SrBaAgBi in F-43m; DFT-r2SCAN (remark: doubtful: the gap is so narrow that the bands may be inverted); directionally averaged hole effective mass (harmonic mean): 0.184 m₀
CsNaLiLaI6 in R3; PBEsol+D3; average volume per atom: 39 Å3/atom
trigonal barium silicide, -0.8% uniaxial strain along [11-20]; DFT-r2SCAN; density of states within about 0.2 eV of the Fermi energy: 0.285 states/eV per atom; average band velocity magnitude at EF: 5.723 10⁵ m/s; direction-averaged Drude plasma frequency: 3.371 eV; product of resistivity and electron mean free path, averaged over directions: 28.92 10⁻¹⁶ Ω m²; E(ε) − E(0): 0.430 meV/atom; uniaxial tensile stress (negative in compression): -0.741 GPa
FeRh3Al2 in P4/mmm, +1.5% uniaxial strain along [100]; DFT-r2SCAN; density of states within about 0.2 eV of the Fermi energy: 0.378 states/eV per atom; near-EF spin polarization: -44.83 %; largest single-site spin moment (m_max): 3.449 μB; E(ε) − E(0): 2.049 meV/atom; uniaxial tensile stress (negative in compression): 2.957 GPa
SnGe5P6 in Cm, at 3 GPa; rVV10; theoretical energy gap: 0.0 eV
CuInSn in F-43m; DFT-PBEsol; enthalpy of formation: 0.0 eV/atom
ordered Si0.75Ge0.25O2 in C2; HSE06+BSE; lowest direct exciton binding energy: 1.547 eV; lowest bright exciton energy: 5.661 eV; refractive index at 589 nm including excitonic effects: 1.592
Ca5VO6 in C2/m; MACE-MPA-0 (machine-learned potential) (remark: not the ground state; without LO-TO splitting); maximum zone-center phonon frequency (no LO-TO splitting): 434 cm⁻¹
Au6P3Te2Se in Cm; DFT-PBEsol; bulk modulus: 77 GPa
Ti3V3C4Si2 in P3m1, on the lattice of Ti3Ta3C4Si2; DFT-r2SCAN; intrinsic resistivity at 300 K: 42 micro-ohm cm
SrFe2Sb2 in P-3m1; PBEsol+SOC; density of states within about 0.2 eV of the Fermi energy: 0.642 states/eV per atom; largest single-site spin moment (m_max): 2.380 μB; max. abs. orbital moment on a single atom: 0.087 μB
Ta2NbSe6H3 in Cm; rev-vdW-DF2; enthalpy of formation: -0.8 eV/atom